[DFT-HSE06] hexagonal lanthanum oxide [P-3m1], O vacancy, charge -2, spin 1, on the O site with 4 La at a mean 2.39 Å, about C3v symmetry: sum of La atomic spin populations = 1.20 electrons, sum of O atomic spin populations = 0.81 electrons